First-principles data

* trigonal In2LiNaTe2 (P-3m1, no. 164): PET-OMat-S (machine-learned potential) lowest optical phonon at the zone centre (negative if imaginary) 54.34 cm⁻¹
* rhombohedral AlInPAs (R3m, no. 160), ε_biax = -1.5% in the (0001) plane: DFT (PBEsol) strain normal to the (0001) plane 0.893 %
* tetragonal NiPt2Fe (P4/mmm, no. 123): EAM (force field) volume 13 Å³/atom
* monoclinic GaIn2AlN2As2 (P2, no. 3), +0.8% [010] uniaxial strain: DFT (PBE) volume 19 Å³/atom